Computed values

Compound; Symmetry; System; Functional; Remark; Result
the reaction CH3NH* → CH3N* + H* on N-terminated ε-TaN(10-11); -; -; harmonic transition-state theory on rev-vdW-DF2; this method missed its lab check on barriers; "log10 of the forward rate constant in s⁻¹ (200 °C) 6.4; log10 of the forward rate constant in s⁻¹ (300 °C) 7.6; log10 of the forward rate constant in s⁻¹ (400 °C) 8.5; log10 of the backward rate constant in s⁻¹ (300 °C, per site at unit coverages) -0.1"
model 2 of the SiO2/Si3N4 interface; -; "N atom (bonded to 3 Si at 1.71 to 1.78 Å; 1.8 Å from the defect's centre; 0.6 Å into the amorphous Si3N4 from the interface) at a Si dangling bond (backed by three N) (charge 0; spin moment 1 μB; 2.3 Å into the amorphous Si3N4 from the interface) in a stack"; r2SCAN ΔSCF on HSE06 geometries; "atoms' shifts narrowly missed their lab check; one small model of the interface; the mean of any spin-split line"; core-level N 1s binding-energy shift (relative to the mean line inside the amorphous Si3N4 without the defect) 0.34 eV
diamond cubic Si; Fd-3m; substitutional S atom next to a substitutional Ga atom, charge +1, atom: S with 3 Si at 2.36 Å and 1 Ga at 2.64 Å, part of the defect; HSE06 ΔSCF on r2SCAN geometries; "such values missed their lab check, which had only other elements; one k-point can split like atoms by about 0.3 eV; less sure, as charge may have moved towards the hole"; core-level S 2p binding-energy shift (relative to S on Si's site at charge 0) 0.93 eV
gas-phase adduct of AlCl3 with SiH2Cl2 preceding the silylation step that forms Al(SiHCl2)Cl2 and HCl; -; singlet; PBE0-D3(BJ)//ωB97X-D3(BJ); not checked against measurements; enthalpy at 298 K relative to the separated reactants -45.8 kJ/mol
a-InGaZnO (In:Ga:Zn = 2:2:1); -; "O atom (bonded to 1 In, 2 Ga and 1 Zn; 3.48 Å from the defect) at interstitial H (charge -1; as H on metal; nearest metals In at 1.8 Å, Ga at 1.9 Å, Zn at 3.3 Å, In at 3.4 Å and In at 3.4 Å)"; r2SCAN; "such values missed their lab check; a learned potential made the glass; usually not the lowest form at this charge; includes a lasting rearrangement of the glass"; "quadrupole coupling C_Q of ¹⁷O -2.94 MHz; field-gradient asymmetry η 0.69"
4H-SiC; P6_3mc; H interstitial next to Al substituting for Si, 4H polytype, charge 0, Cs symmetry, local vibrational mode: the 4th highest of 4, a bend or wag of H across its bond to C, in a phonon gap; r2SCAN; -; "share of the mode's kinetic energy (on the defect's H) 0.52; angle of the motion from the c axis (for the defect's H) 90 degrees"
amorphous In-Ga-Zn oxide (In:Ga:Zn = 3:1:2); -; "Ga atom (bonded to 4 O; 3.08 Å from the defect) at interstitial H (charge +1; as a hydroxyl; nearest metals Zn at 2.5 Å, Ga at 2.5 Å, In at 2.6 Å, In at 2.8 Å and In at 2.9 Å)"; r2SCAN; "such values missed their lab check; a learned potential made the glass"; "quadrupole coupling C_Q of ⁷¹Ga 12.0 MHz; field-gradient asymmetry η 0.28"
SiOH adsorbed on Si-terminated hexagonal MoSi2(10-11); -; -; r2SCAN+rVV10//rev-vdW-DF2; the same calculation in rev-vdW-DF2 missed its lab check; formation energy (against H2O(g), SiH4(g) and H2(g)) -1.73 eV
CH3C(CH)CH2* on Al/Ni-terminated NiAl(110); -; -; optB88-vdW//rev-vdW-DF2; the same calculation in rev-vdW-DF2 missed its lab check; formation energy (against CH4(g) and H2(g)) 3.78 eV
glassy InGaZnO4; -; "O atom (bonded to 1 In, 1 Ga and 2 Zn; 2.84 Å from the defect) at an O vacancy holding one H (charge +1; as H on metal; the missing O was bonded to 1 In and 3 Zn; nearest metals Zn at 1.9 Å, Zn at 2.0 Å, In at 2.0 Å, Zn at 2.8 Å and Zn at 3.3 Å)"; HSE06 on r2SCAN geometries; "such values missed their lab check; a learned potential made the glass; includes a lasting rearrangement of the glass"; quadrupole coupling C_Q of ¹⁷O 2.48 MHz
bare Ge(001)-2×1 surface; -; reaction S (adatom) + Ge (top layer) → S (top layer) + Ge (adatom) (incorporation of an adatom), 2.56 nm² cell; r2SCAN+rVV10; not checked against measurements; incorporation energy (negative if favourable) 0.07 eV
gas-phase dissociation Ge(OMe)3⁺ → Ge(OMe)2⁺ (rearranged) + OCH3; -; -; ωB97M-V//ωB97X-D3(BJ); not checked against measurements; dissociation energy at 0 K 3.17 eV
a-InGaZnO (In:Ga:Zn = 1:1:2); -; "Zn atom (bonded to 5 O; 3.92 Å from the defect) at an O vacancy holding one H (charge +1; as H on metal; the missing O was bonded to 2 In and 2 Zn; nearest metals In at 1.9 Å, Zn at 2.5 Å, In at 2.6 Å, Zn at 3.0 Å and Zn at 3.4 Å)"; HSE06 on r2SCAN geometries; "such values missed their lab check; a learned potential made the glass"; quadrupole coupling C_Q of ⁶⁷Zn -16.2 MHz
substitutional Cl on the O site in amorphous In-Ga-O (In:Ga = 3:1); -; at an O site originally bonded to Ga at 1.84 Å, Ga at 1.88 Å, In at 2.18 Å; HISS; "a learned potential made the glass; not checked against measurements; one site in one model"; "reaction energy of filling the O vacancy (negative if favourable) (from ½Cl2, charge 0 when empty and +1 when filled, Fermi level at the conduction band minimum) -1.72 eV; reaction energy of filling the O vacancy (negative if favourable) (from ½Cl2, charge +2 when empty and +1 when filled, Fermi level at the conduction band minimum) -2.06 eV"
Ta at the Σ5 (210)[001] symmetric tilt grain boundary in fcc Cu; -; substituting for Cu, 3.5 solute atoms per nm²; PBEsol + Landauer transport; "the same calculation in r2SCAN missed its lab check on pure metals' clean boundaries; may not be converged"; "specific resistance added to the clean boundary's 0.536 fΩ m²; specific resistance 0.675 fΩ m²; mean electron reflection probability 43.9 %; Landauer conductance per area 0.6506 ×10¹⁵ S/m²"
the gas-phase reaction PCl3 + NH3 → PCl2(NH2) + HCl; -; -; PBE0-D3(BJ); "not checked against measurements; the barrier from the reactants' complex may be much higher"; "activation enthalpy at 298 K (one step, from separated reactants) 27.5 kJ/mol; activation entropy at 298 K and 1 bar (one step, from separated reactants) -145 J/(mol K)"
a-SiO2 with an OH site density of 4.1 sites/nm²; -; "reaction Mo(CO)6 → Mo(CO)5* + CO at a full inhibitor layer of trimethoxy(phenyl)silane (bound by SiPh(OMe)3 + H* → SiC8H11O2* + CH4O; 2.1 per nm²), less one molecule per cell,, 1.45 nm² cell"; rev-vdW-DF2//r2SCAN+rVV10; "not checked against measurements; one patch of a glass that a learned potential made; the reference layer relaxed to a lower form; the slab has a lower form"; "transition-state energy (relative to the separated reactants) 0.66 eV; activation barrier (from the adsorbed state) 1.32 eV; shift of the transition-state energy by the inhibitor (inhibited less uninhibited surface, each at its best site) 0.14 eV; reaction energy (from the separated reactants to the adsorbed products) 0.27 eV; reaction energy (from the separated reactants to the separated products) 0.38 eV"
bare Mo(110); -; ordered monolayer of the amine C10H6F17N (R-NH2 → RNH2*, R = 1H,1H,2H,2H-perfluorodecyl); r2SCAN+rVV10 on rev-vdW-DF2 geometries; "not checked against measurements; a small difference, which magnifies errors"; "reaction energy per added molecule (on going from 2.38 to 2.86 per nm², negative if favourable) -2.1 eV; reaction energy per added molecule (on going from 2.86 to 3.58 per nm², negative if favourable) -1.5 eV"
activated complex through which NbF5 and SiH(CH3)3 exchange ligands in the gas phase to form NbHF4 and SiF(CH3)3; -; singlet path; ωB97X-D3(BJ); -; "Si-F distance (forming bond) 1.94 Å; Si-F Mayer bond order (forming bond) 0.46"
Al3Ni; Pnma; Ni on Al's site, site of multiplicity 4 and symmetry .m.; r2SCAN + dilute-defect thermodynamics with r2SCAN vibrations; not checked against measurements; "log10 of the equilibrium concentration per lattice site at 400 °C (stoichiometric crystal) -11.1; log10 of the equilibrium concentration per lattice site at 400 °C (0.2 at.% excess Al) -17.9; log10 of the equilibrium concentration per lattice site at 400 °C (0.2 at.% excess Ni) -5.9"
CaMgSi2O6 with an amorphous structure; -; reaction Ca-O + H2O → Ca-OH + H-O of one molecule with one Ca-O bond, at one 2.45 Å bond picked for a low transition state and for a low product, with the attacked Ca bonded to 5 O, and the leaving O to 1 Si, 1 Mg and 1 Ca at angles of 98° and 137° to the bond; r2SCAN on r2SCAN+rVV10 geometries; "not checked against measurements; a learned potential made the glass; other bonds change too; the search is unsure in glasses with a metal"; energy of the molecule beside the bond before it reacts (relative to the free gas and the empty glass) -0.61 eV
the gas-phase dissociative electron attachment e⁻ + SnEt2Cl → SnEtCl + C2H5⁻; -; -; PBE0-D3(BJ)//ωB97X-D3(BJ); not checked against measurements; thermochemical threshold energy at 0 K 1.65 eV
gaseous Cu(CO)2⁺; -; singlet, cation of: dicarbonylcopper; ωB97X-D3(BJ); -; "zero-point energy 0.416 eV; lowest harmonic wavenumber 50 cm-1; highest harmonic wavenumber 2364 cm-1"
organosilicate glass (SiCOH) with CH3/Si = 2/3 (Si27C18O45H54 model); -; reaction Si-CH3 + NH3 → Si-NH2 + CH4 of one molecule with one Si-CH3 bond, at one 1.83 Å bond picked for a low transition state, with the attacked Si bonded to 3 O and 1 C, and the leaving C to 3 H and 1 Si at angles of 110°, 110° and 113° to the bond, with the molecule beside it, before it reacts; r2SCAN+rVV10; the glass is a bond-switching model; "distance from the attacked Si to the leaving C 1.88 Å; distance from the attacked Si to the molecule's N 2.10 Å; distance from the molecule's N to the transferred H 1.02 Å; distance from the leaving C to the transferred H 2.62 Å"